formula; space group; system; method; remark; result
wurtzite AlN; P63mc, no. 186; complex formed by a Ca dopant on an Al site and a Zn dopant on an Al site (CaAl–ZnAl), charge +1, spin 3/2, about Cs symmetry, nucleus: Ca with 5 N at 2.19 to 2.74 Å, part of the defect, 2.22 Å from the atom with the most spin; r2SCAN on HSE06 geometries; "a state with opposed spins is lower; the ground state is unsure"; "C_Q(⁴³Ca) 3.06 MHz; spin density integrated over the atom's Voronoi cell 0.115 electrons"
cubic Y2O3; Ia-3, no. 206; complex formed by a Ca dopant on an Y site and a Ca dopant on an Y site (CaY–CaY), charge -1, spin 1/2, on the Y site with 6 O at a mean 2.28 Å and the Y site with 6 O at a mean 2.28 Å, about C1 symmetry, nucleus: Ca with 6 O at 2.30 to 2.49 Å, part of the defect, 2.49 Å from the atom with the most spin; HSE06 hybrid DFT; this charge is never the stable one; "C_Q(⁴³Ca) -4.08 MHz; quadrupolar asymmetry parameter η_Q 0.44; spin density integrated over the atom's Voronoi cell -0.003 electrons; local s-channel spin population (PAW-sphere projection) -0.001 electrons; d-orbital spin population in the atom's PAW sphere -0.002 electrons"
alpha-Al2O3; R-3c; Ca on Al's site next to Cl on O's site, charge +2, spin 1, about C1 symmetry, nucleus: Ca with 7 O at 2.09 to 2.84 Å and 1 Cl at 2.50 Å, part of the defect, 4.04 Å from the atom with the most spin; PBEsol on HSE06 geometries; -; "C_Q(⁴³Ca) -3.88 MHz; spin density integrated over the atom's Voronoi cell 0.034 electrons"
baddeleyite (ZrO2); -; complex formed by a Ca dopant on a Zr site and a Cl dopant on an O site (CaZr–ClO), charge 0, spin 1/2, on the O site with 3 Zr at a mean 2.09 Å, about C1 symmetry, nucleus: Ca with 6 O at 2.17 to 2.44 Å and 1 Cl at 2.59 Å, part of the defect, 2.31 Å from the atom with the most spin; DD-PBE0 on HSE06 geometries; this charge is never the stable one; "C_Q(⁴³Ca) -2.08 MHz; spin density integrated over the atom's Voronoi cell -0.001 electrons"